Within r2SCAN, the (100) facet of orthorhombic scandium(III) molybdate is found to have a γ_surf of 0.4 J/m^2.
Within r2SCAN, tetragonal K2ZnGeTe4 in I-42m is found to have a bulk modulus of 20 GPa.
NbWB3 in Cmcm was studied in r2SCAN, where its volumetric mass density equals 10.63 g/cc, its decomposition energy (negative if stable) equals -1 meV per atom, its cohesive energy (E_coh) equals 7.20 eV atom⁻¹ and its D(E_F) equals 0.31 per eV per atom.
Within Boltzmann equation in r2SCAN+U, monoclinic PdV2O6 in C2/c is found to have a relative contribution of phonon coherences to the lattice thermal conductivity at 300 K (BTE, r2SCAN+U) of 11.51 %, a r2SCAN+U Boltzmann-transport phonon thermal conductivity anisotropy factor (highest/lowest direction) at T = 300 K of 1.81, a lattice thermal conductivity κ_l along the lowest-conductivity direction, calculated with r²SCAN+U at 300 K of 2.79 W/m·K, a r2SCAN+U BTE mode-averaged phonon linewidth normalized by frequency at 300 K of 2.72 % and a r2SCAN+U BTE lattice thermal conductivity κ_lat at 300 K, averaged over x, y and z of 3.69 W/m·K.
The (130) facet of orthorhombic HgZn2Te3 in Imm2 was studied in r2SCAN, where its γ_surf equals 0.3 J/m^2.
Within r2SCAN, with independent particles, Tm2Hg in I4/mmm is found to have a film extinction coefficient at 365 nm of 2.74 and a real part of the film's complex refractive index at 365 nm of 1.98.
rhombohedral Sr4Se3 in R-3m was studied in PBEsol, where its volumetric mass density equals 4.16 g/cc, its decomposition energy (negative if stable) equals 42 meV per atom and its D(E_F) equals 0.32 per eV per atom.
cubic ordered CaTe0.25S0.75 in Pm-3m was studied in HSE06, where its net magnetization equals 0.0 μB/atom.